First-principles data

r2SCAN ΔSCF on r2SCAN+rVV10 geometries gives an N atom (bonded to H, C and N) of intact adsorbed 1,2,4-triazole on am-SiO2 with a surface F concentration of 4.1 at./nm² (coverage 0.69 per nm²) (remark: not checked against measurements; one small patch, and a learned potential made the glass; the surface is metastable, as it has a lower form) a core-level N 1s binding-energy shift (relative to N bonded to H, C and N in gaseous triazole) of 0.87 eV, an initial-state part of the N 1s shift (relative to N bonded to H, C and N in gaseous triazole) of 1.64 eV and a final-state (screening) part of the N 1s shift (relative to N bonded to H, C and N in gaseous triazole) of -0.77 eV.
RPBE ΔSCF on r2SCAN+rVV10 geometries predicts that an N atom (bonded to C and W) of intact adsorbed W(NtBu)2(NMe2)2 on TiSi2(001) (Strukturbericht C54, clean surface) (coverage 0.64 per nm²) (remark: not checked against measurements; the thin slab distorts; the surface is metastable, as it has a lower form; partly dissociated, with a bond stretched by over 18%; a bond of the surface opens) has a core-level N 1s binding-energy shift (relative to N bonded to C and W in gaseous W(NtBu)2(NMe2)2, after adding the adsorbate-free surface's work function) of -1.70 eV.
RPBE ΔSCF on r2SCAN+rVV10 geometries gives an N atom (bonded to 2 C and Al) of intact adsorbed Al(NMe2)3 on uncovered (111) face of iridium (coverage 0.98 per nm²) (remark: not checked against measurements) a core-level N 1s binding-energy shift (relative to N bonded to 2 C and Al in gaseous Al(NMe2)3, after adding the adsorbate-free surface's work function) of -0.91 eV.
PBEsol ΔSCF on r2SCAN+rVV10 geometries predicts that an N atom (in C6H18N3Zr; bonded to 2 C and Zr; one of 2 alike) of the adsorbed product of the step O-H* + Zr(NMe2)4 → O-Zr(NMe2)3* + HNMe2 on OH-covered β-Ga2O3(010) (terminal hydroxyl density 5.8 nm⁻², bridging hydroxyl density 5.8 nm⁻²) (coverage 0.73 per nm²) (remark: not checked against measurements; the product may have lower forms) has a N 1s BE shift vs. N bonded to 2 C and Zr in TDMAZ vapor of -0.75 eV.
PBEsol ΔSCF on r2SCAN geometries gives the Vac_N–Mg_B complex in h-boron nitride (No. 194) (at the measured lattice, charge 0, atom: N with 2 B at 1.37 to 1.40 Å and 1 Mg at 1.90 Å, 1.9 Å from the defect) (remark: such values missed their lab check) a ΔBE(N 1s) vs. defect-free bulk of -2.29 eV.
HSE06 ΔSCF on r2SCAN+rVV10 geometries predicts that an N atom (bonded to H and 2 C, and to Hf of the surface; donating an H bond to O) of intact adsorbed HNEt2 on hydroxylated monoclinic HfO2(-111) surface (2.3 terminal OH/nm², 2.3 bridging OH/nm²) (coverage 0.76 per nm²) (remark: not checked against measurements) has a core-level N 1s binding-energy shift (relative to N bonded to H and 2 C in gaseous HNEt2) of -0.09 eV.
r2SCAN ΔSCF on HSE06 geometries gives an N atom (bonded to 4 Ga at 1.98 to 2.13 Å and 1 Al at 2.21 Å; 4.9 Å from the defect's centre; 1.2 Å into the Al0.25Ga0.75N from the interface at the Ga face (0001) of GaN) at an N vacancy (charge +3; 6.1 Å into the Al0.25Ga0.75N from the interface at the Ga face (0001) of GaN) in a stack of pseudomorphic Al0.25Ga0.75N on GaN(0001) (remark: atoms' shifts narrowly missed their lab check; one small model of the interface; the alloy is an ordered stand-in; includes this model's interface dipole) a N 1s CLS vs. the mean BE in the defect-free GaN interior of 1.19 eV.
PBEsol ΔSCF on r2SCAN+rVV10 geometries gives an N atom (in C12H29N3Ta; bonded to 2 C and Ta; one of 2 alike) of the adsorbed product of the step O-H* + Ta(NtBu)(NEt2)3 → O-Ta(NtBu)(NEt2)2* + HNEt2 on hydroxylated α-Al2O3(0001), with 15.3 bridging OH per nm² (coverage 0.73 per nm²) (remark: not checked against measurements; the product may have lower forms) a shift in N 1s binding energy relative to N bonded to 2 C and Ta in gaseous TBTDET of -1.39 eV.
RPBE ΔSCF on r2SCAN+rVV10 geometries gives an N atom (bonded to 2 C and Si, and to W of the surface; one of 3 alike) of intact adsorbed SiH(NMe2)3 on bare W(110) (coverage 0.88 per nm²) (remark: not checked against measurements; at best metastable, as a reacted form is lower) a ΔBE(N 1s) vs. N bonded to 2 C and Si in SiH(NMe2)3(g) (adsorbate-free surface work function added) of 0.28 eV.
PBEsol ΔSCF on r2SCAN geometries gives the Y_Al–Si_Al complex in wurtzite aluminium nitride (charge -1, atom: N with 1 Si at 1.80 Å, 2 Al at 1.84 to 1.85 Å and 1 Y at 2.25 Å, 1.8 Å from the defect) (remark: such values missed their lab check) a ΔBE(N 1s) vs. defect-free bulk of -1.03 eV.
HSE06 ΔSCF on r2SCAN+rVV10 geometries gives an N atom (in C6H8N, which has no bond to the surface; bonded to 3 H and C; donating 3 H bonds to O) of reacted aniline (turned into C6H8N (with H from the slab, with no bond to the surface)) on GaN(0001) with its top Ga layer fully capped by OH and H2O in a 3:1 ratio (coverage 0.95 per nm²) (remark: not checked against measurements; the slab has an unscreened polarization field; the surface is metastable, as it has a lower form; other products may be lower) a N 1s binding energy shift relative to N bonded to 2 H and C in gas-phase aniline of 0.36 eV.
RPBE ΔSCF on r2SCAN+rVV10 geometries gives an N atom (bonded to 3 H, and to Ta of the surface) of intact adsorbed NH3 on structurally distorted (100)-oriented cubic TaN with a bare surface (coverage 0.65 per nm²) (remark: not checked against measurements; the thin slab distorts; the surface is metastable, as it has a lower form; the slab is probably too thin, so it may be 0.4 eV off) a N 1s BE shift from N with 3 bonded H neighbors in NH3 vapor (WF of the adsorbate-free surface added) of -1.35 eV.
HSE06 ΔSCF on r2SCAN+rVV10 geometries gives an N atom (in C6H18N3Ti; bonded to 2 C and Ti) of the adsorbed product of the step O-H* + Ti(NMe2)4 → O-Ti(NMe2)3* + HNMe2 on hydroxylated bixbyite In2O3(111), with 3.4 bridging OH per nm² (coverage 0.56 per nm²) (remark: not checked against measurements; the product may have lower forms) a N 1s core-electron binding energy shift ΔCEBE relative to N with 2 C and Ti as bonded neighbours in Ti(NMe2)4 vapour of -0.29 eV.
PBEsol ΔSCF on HSE06 geometries predicts that an N atom (bonded to 1 B at 1.49 Å and 2 Si at 1.77 Å; bonded to the added B; 5.2 Å into the amorphous Si3N4 from the interface) at a Si dangling bond (backed by three N) with B in place of the Si (charge -2; 6.6 Å into the amorphous Si3N4 from the interface) in a stack of SiO2 with an underlying Si3N4 layer (remark: atoms' shifts narrowly missed their lab check; one small model of the interface; its carriers may lie in a trap of the stack's own) has a N 1s binding energy shift with respect to the same atom without the defect of -1.04 eV, an initial-state part of the defect-induced N 1s BE shift (same atom, with vs. without the defect) of -1.08 eV and a final-state (screening) contribution to the N 1s binding energy shift relative to the same atom in the defect-free structure of 0.04 eV.
HSE06 ΔSCF on r2SCAN+rVV10 geometries gives an N atom (bonded to 3 C; one of 2 alike) of intact adsorbed 1,3-dimethylimidazol-2-ylidene on (001)-oriented anatase TiO2 after surface hydroxylation (4.7 × 10¹⁴ terminal OH groups/cm²) (coverage 0.78 per nm²) (remark: not checked against measurements; the real surface's full reconstruction is left out; at best metastable, as a reacted form is lower) a core-level N 1s binding-energy shift relative to N bonded to 3 C in gaseous IMe of 0.67 eV.
RPBE ΔSCF on r2SCAN+rVV10 geometries predicts that an N atom (bonded to 2 C and Ta, and to Ni of the surface) of intact adsorbed Ta(NMe2)5 on bare (010) surface of NiSi (space group Pnma, b < a and b < c) (coverage 0.44 per nm²) (remark: not checked against measurements; the thin slab distorts; the surface is metastable, as it has a lower form; at best metastable, as a reacted form is lower) has a core-level N 1s binding-energy shift (relative to N bonded to 2 C and Ta in gaseous Ta(NMe2)5, a mean over 5 such atoms, after adding the adsorbate-free surface's work function) of 0.26 eV.